Simulation summary

Task: estimate the WC result for AlCuSTe [Cc, No. 9].
Answer: hole effective mass (harmonic mean over directions) 0.373 mₑ

Q: What does r²SCAN give for GaAg2BO4 [I-4, No. 82] (remark: doubtful)?
A: The hole effective mass (harmonic mean over directions) is 3.095 mₑ.

Q: What does DFT-LDA give for Cd4Se3Te [Cm, No. 8] (remark: doubtful: the gap is so narrow that the bands may be inverted)?
A: The hole effective mass (harmonic mean over directions) is 0.094 mₑ.

Q: What does r²SCAN give for HfGeSi2O8 [Cmm2, No. 35]?
A: The hole effective mass (harmonic mean over directions) is 1.743 mₑ.

Task: estimate the GGA-PBEsol result for Zn6Hg3CdS10 [Pm, No. 6].
Answer: hole effective mass (harmonic mean over directions) 0.333 mₑ and enthalpy of mixing ΔH_mix from the R3m end members Hg2Zn3S5 and Cd2Zn3S5 -0.217 meV per atom

Q: What does r²SCAN give for ZnCs4As2 [R-3m, No. 166]?
A: The hole effective mass (harmonic mean over directions) is 1.278 mₑ.

Task: estimate the r²SCAN result for Cd2Hg2ZnS5 [I-4m2].
Answer: hole effective mass (harmonic mean over directions) 0.253 mₑ

Task: estimate the TASK result for a 2D form of GaAuTe2 [Ibam, No. 72] (1 layer).
Answer: hole effective mass (harmonic mean over directions) 0.316 mₑ

Q: What does HISS give for V2OH2F2 [C2/c, No. 15] (remark: doubtful)?
A: The hole effective mass (harmonic mean over directions) is 5.253 mₑ.

Task: estimate the DFT-LDA result for a sheet of TeSe2 [C2] (2 layers).
Answer: hole effective mass (harmonic mean over directions) 0.620 mₑ

Q: What does rVV10 give for a 2D form of ZnAs2F12 [P-1, No. 2] (1 layer) (remark: doubtful)?
A: The hole effective mass (harmonic mean over directions) is 5.777 mₑ.

Q: What does GGA-PBEsol give for Bi2CuK5 [R-3m, No. 166] (remark: doubtful)?
A: The hole effective mass (harmonic mean over directions) is 0.824 mₑ.

Task: estimate the vdW-DF3-opt1 result for a 2D form of PbCa2I6 [P-31m, No. 162] (2 layers).
Answer: hole effective mass (harmonic mean over directions) 2.602 mₑ

Task: estimate the r²SCAN result for Mg6SSe5 [C2/m].
Answer: hole effective mass (harmonic mean over directions) 0.423 mₑ, isotropic shear modulus μ (Hill approximation) 48.43 GPa, Hill-averaged Young's modulus 117.8 GPa, Voigt-Reuss-Hill Poisson ratio ν_VRH 0.216, polycrystalline longitudinal sound velocity 5.793 km s⁻¹ and shear sound speed (polycrystalline) 3.487 km s⁻¹

Q: What does r²SCAN give for ZrLi2Na2O4 [C2/m, No. 12] (remark: doubtful)?
A: The hole effective mass (harmonic mean over directions) is 1.486 mₑ.

Q: What does r²SCAN give for HgNa2F4 [C2/m, No. 12] (remark: doubtful)?
A: The hole effective mass (harmonic mean over directions) is 2.786 mₑ.

Task: estimate the HSE12 result for K4ZnSb2 [R-3m] (remark: doubtful).
Answer: hole effective mass (harmonic mean over directions) 1.510 mₑ

Task: estimate the PBEsol+D3(BJ) result for a 2D form of LiO2Cl [P42/ncm, No. 138] (2 layers).
Answer: hole effective mass (harmonic mean over directions) 3.403 mₑ

Task: estimate the DFT-LDA result for AgZnVO4 [I-4] (remark: doubtful).
Answer: hole effective mass (harmonic mean over directions) 5.317 mₑ

Q: What does GGA-PBEsol give for HfZrPt2AlBi [I-4]?
A: The hole effective mass (harmonic mean over directions) is 0.622 mₑ and the enthalpy of mixing ΔH_mix from the I-42d end members Zr2Pt2AlBi and Hf2Pt2AlBi is -0.379 meV per atom.

Q: What does GGA-PBEsol give for Al2SiTe [I-42d]?
A: The hole effective mass (harmonic mean over directions) is 0.243 mₑ, the isotropic shear modulus μ (Hill approximation) is 29.09 GPa, the Hill-averaged Young's modulus is 74.53 GPa, the elastic constant C11 is 82.55 GPa, the elastic constant C12 is 43.69 GPa and the elastic constant C13 is 42.92 GPa.

Q: What does r²SCAN give for InSeO3F [P21/m, No. 11]?
A: The hole effective mass (harmonic mean over directions) is 1.525 mₑ.

Q: What does HSE06+D3(BJ) give for ScSbS3 [C2/m, No. 12]?
A: The hole effective mass (harmonic mean over directions) is 0.616 mₑ.

Task: estimate the HLE16 result for Zn2Cu4SiGeS8 [Amm2, No. 38].
Answer: hole effective mass (harmonic mean over directions) 0.735 mₑ

Q: What does GGA-PBEsol give for ZnBeS2 [Cm, No. 8]?
A: The hole effective mass (harmonic mean over directions) is 0.472 mₑ, the isotropic shear modulus μ (Hill approximation) is 47.24 GPa, the Hill-averaged Young's modulus is 120.0 GPa, the Voigt-Reuss-Hill Poisson ratio ν_VRH is 0.271 and the polycrystalline longitudinal sound velocity is 6.569 km s⁻¹.

Q: What does DFT-LDA give for Pb2CsF5 [I4/mmm, No. 139]?
A: The hole effective mass (harmonic mean over directions) is 0.790 mₑ.

Q: What does r²SCAN give for Sc4Tl3InSe8 [R-3m]?
A: The hole effective mass (harmonic mean over directions) is 0.239 mₑ and the enthalpy of mixing ΔH_mix from the R-3m end members ScInSe2 and ScTlSe2 is 0.455 meV per atom.

Task: estimate the GGA-PBEsol result for Fr2ScInCl6 [Fm-3m].
Answer: hole effective mass (harmonic mean over directions) 0.596 mₑ, isotropic shear modulus μ (Hill approximation) 7.61 GPa, Hill-averaged Young's modulus 20.42 GPa, elastic constant C11 46.06 GPa and elastic constant C12 9.17 GPa

Q: What does rVV10 give for a sheet of SnGeO3 [R-3] (2 layers)?
A: The hole effective mass (harmonic mean over directions) is 2.418 mₑ.

Q: What does MS1 give for Sr3SiO [Imma, No. 74]?
A: The hole effective mass (harmonic mean over directions) is 0.184 mₑ.

Q: What does GGA-PBEsol give for Ag2SiTe3 [Cc, No. 9] (remark: doubtful: the gap is so narrow that the bands may be inverted)?
A: The hole effective mass (harmonic mean over directions) is 0.195 mₑ.

Q: What does mBJ give for AlGaMgSe2STe [P1, No. 1]?
A: The hole effective mass (harmonic mean over directions) is 1.206 mₑ.